We ran r2SCAN+rVV10 on HSi (space group P-3m1) and found that its shear modulus is 20 GPa and its Young's modulus is 47 GPa. We ran DFT (r2SCAN) on Bi2Na7Nb5O21 (space group R3) and found that its shear modulus is 68 GPa and its Young's modulus is 172 GPa. When CaO4V3 (space group Pmma) is calculated with r2SCAN+U, the shear modulus is 95 GPa and the Young's modulus is 238 GPa. When HfN3Ti2 (space group P63/mmc) is calculated with DFT (r2SCAN), the shear modulus is 184 GPa and the Young's modulus is 454 GPa. When Mn4O9Sb2 (space group P-3c1) is calculated with r2SCAN+U, the shear modulus is 58 GPa and the Young's modulus is 154 GPa. When lithium gallate (LiGaO2) (space group Fd-3m) is calculated with DFT (r2SCAN), the shear modulus is 96 GPa and the Young's modulus is 238 GPa. We ran r2SCAN+U on SrCa8Cu7F32 (space group Pmmm) and found that its shear modulus is 36 GPa and its Young's modulus is 95 GPa. We ran r2SCAN+rVV10 on Au2Ca6Cs2PbSb3 (space group I4mm) and found that its shear modulus is 13 GPa and its Young's modulus is 35 GPa. When ordered Ge0.25Si0.75C (space group P-43m) is calculated with r2SCAN+rVV10, the shear modulus is 191 GPa and the Young's modulus is 445 GPa. When Ge2K2O3 (space group I213) is calculated with DFT (r2SCAN), the shear modulus is 21 GPa and the Young's modulus is 52 GPa. When TlSi18As6 (space group P-31m) is calculated with DFT (r2SCAN), the shear modulus is 21 GPa and the Young's modulus is 52 GPa. When F2KOSc (space group P4/mmm) is calculated with DFT (r2SCAN), the shear modulus is 61 GPa and the Young's modulus is 152 GPa. We ran DFT (r2SCAN) on Co5Fe (space group Cmmm) and found that its shear modulus is 109 GPa and its Young's modulus is 277 GPa. We ran r2SCAN+rVV10 on Cu2HgSSe3Si (space group Cm) and found that its shear modulus is 26 GPa and its Young's modulus is 70 GPa. When ordered CsTe0.5Se1.5 (space group P21/c) is calculated with r2SCAN+rVV10, the shear modulus is 6 GPa and the Young's modulus is 14 GPa. We ran DFT (r2SCAN) on Cu29Be3Ge4 (space group C2/m) and found that its shear modulus is 51 GPa and its Young's modulus is 137 GPa. When Ca2Sb2O5 (space group P21/m) is calculated with DFT (r2SCAN), the shear modulus is 17 GPa and the Young's modulus is 44 GPa. When O6RuTi2 (space group P42/mnm) is calculated with DFT (r2SCAN), the shear modulus is 103 GPa and the Young's modulus is 270 GPa. We ran r2SCAN+rVV10 on YAu2 (space group I4/mmm) and found that its shear modulus is 43 GPa and its Young's modulus is 114 GPa. We ran DFT (r2SCAN) on N3O6Sc7 (space group P-31m) and found that its shear modulus is 102 GPa and its Young's modulus is 249 GPa. We ran DFT (r2SCAN) on C5Hf2NbWZr (space group P63mc) and found that its shear modulus is 202 GPa and its Young's modulus is 490 GPa. We ran DFT (r2SCAN) on Ba8O24Sb4Sn3 (space group Cmmm) and found that its shear modulus is 82 GPa and its Young's modulus is 203 GPa. When AlAu2Ti (space group Fm-3m) is calculated with DFT (r2SCAN), the shear modulus is 28 GPa and the Young's modulus is 81 GPa. We ran r2SCAN+rVV10 on InTeTl (space group P-3m1) and found that its shear modulus is 12 GPa and its Young's modulus is 31 GPa. We ran r2SCAN+rVV10 on Bi2Pt2RhTe4 (space group P-3m1) and found that its shear modulus is 30 GPa and its Young's modulus is 78 GPa. We ran DFT (r2SCAN) on B10In8O30RuZr (space group P-1) and found that its shear modulus is 77 GPa and its Young's modulus is 203 GPa. We ran DFT (r2SCAN) on AsBe3N (space group Pm-3m) and found that its shear modulus is 85 GPa and its Young's modulus is 215 GPa. When In3KZr2 (space group I4/mmm) is calculated with r2SCAN+rVV10, the shear modulus is 7 GPa and the Young's modulus is 20 GPa. We ran DFT (r2SCAN) on Co2PSi (space group P21/c) and found that its shear modulus is 135 GPa and its Young's modulus is 334 GPa. When GdNbS32Sc30Te16 (space group P1) is calculated with r2SCAN+rVV10, the shear modulus is 34 GPa and the Young's modulus is 84 GPa. When Heusler Co2MnSi is calculated with DFT (r2SCAN), the shear modulus is 129 GPa and the Young's modulus is 328 GPa. When AlGa2Zr (space group I4/mmm) is calculated with DFT (r2SCAN), the shear modulus is 85 GPa and the Young's modulus is 203 GPa.